{"formula": "orthorhombic WIn2AsO8", "sg": "Cmmm, no. 65", "case": "on the lattice of WIn2SbO8", "xc": "DFT (r2SCAN)", "calculated bandgap [eV]": 0.00}
{"formula": "tetragonal V4RhAu3", "sg": "I4/mmm, no. 139", "case": "on the lattice of Ta4RhAu3", "xc": "AM05", "calculated bandgap [eV]": 0.00}
{"formula": "cubic TiNbMoIr", "sg": "F-43m, no. 216", "xc": "hybrid DFT (HSE06)", "calculated bandgap [eV]": 0.00}
{"formula": "Cu2SnS3", "sg": "Imm2", "case": "at 12 GPa", "xc": "BEEF-vdW", "calculated bandgap [eV]": 0.00}
{"formula": "KTlIn2F4", "sg": "Pm", "xc": "HISS+SOC", "calculated bandgap [eV]": 1.28}
{"formula": "triclinic SrAg2SiS3Se", "sg": "P1, no. 1", "xc": "hybrid DFT (HSE06)", "calculated bandgap [eV]": 1.53}
{"formula": "orthorhombic KZnAuSe2", "sg": "Cmme, no. 67", "xc": "GW (G0W0 from r2SCAN)", "calculated bandgap [eV]": 2.38}
{"formula": "tetragonal RuTiAl", "sg": "I4mm, no. 107", "case": "+4.5% shear strain between [110] and [001]", "xc": "TM", "calculated bandgap [eV]": 0.00}
{"formula": "rhombohedral Sc3In3GaN7", "sg": "R3m, no. 160", "xc": "hybrid DFT (HSE06)", "calculated bandgap [eV]": 1.71}
{"formula": "tetragonal TiAuIn2", "sg": "P4/mmm, no. 123", "case": "-3.6% uniaxial strain along [001], other dimensions held", "xc": "HSE12s+SOC", "calculated bandgap [eV]": 0.00}
{"formula": "rhombohedral Mg2HgZn2Te5", "sg": "R3m, no. 160", "case": "+6.75% shear strain between [0001] and [11-20]", "xc": "DD-r2SCANH", "calculated bandgap [eV]": 1.71}
{"formula": "TaCo4Al5", "sg": "P4/mmm", "xc": "hybrid DFT (HSE06)", "calculated bandgap [eV]": 0.00}
{"formula": "In4AsBi3", "sg": "R3m", "case": "on the lattice of Ga4AsBi3", "xc": "DFT-PBEsol", "calculated bandgap [eV]": 0.00}
{"formula": "PS2", "sg": "C2", "xc": "optB88-vdW", "calculated bandgap [eV]": 1.74}
{"formula": "K2OsZnC6N6", "sg": "Fm-3m", "xc": "TASK", "calculated bandgap [eV]": 5.28}
{"formula": "Hf2CoCu", "sg": "Fm-3m", "xc": "HLE17", "calculated bandgap [eV]": 0.00}
{"formula": "cubic KAg3HfSe4", "sg": "P-43m, no. 215", "xc": "evGW@r2SCAN", "calculated bandgap [eV]": 2.48}
{"formula": "orthorhombic LaCo4Al", "sg": "Cmmm, no. 65", "xc": "DFT-PBEsol", "calculated bandgap [eV]": 0.00}
{"formula": "tetragonal TiNi5Sb", "sg": "P4/mmm, no. 123", "xc": "WC", "calculated bandgap [eV]": 0.00}
{"formula": "tetragonal Li2TlPO4", "sg": "I-42m, no. 121", "case": "-1.5% uniaxial strain along [100], other dimensions held", "xc": "DSH", "calculated bandgap [eV]": 5.68}
{"formula": "rhombohedral CaReF6", "sg": "R-3, no. 148", "xc": "r2SCAN+rVV10", "calculated bandgap [eV]": 2.60}
{"formula": "Ta4Zr2C3", "sg": "P31m", "xc": "DFT (r2SCAN)", "calculated bandgap [eV]": 0.00}
{"formula": "rhombohedral Zr3V3Au2", "sg": "R32, no. 155", "xc": "hybrid DFT (HSE06)", "calculated bandgap [eV]": 0.00}
{"formula": "TiZrV2Si2", "sg": "I4mm", "xc": "hybrid DFT (HSE06)", "calculated bandgap [eV]": 0.00}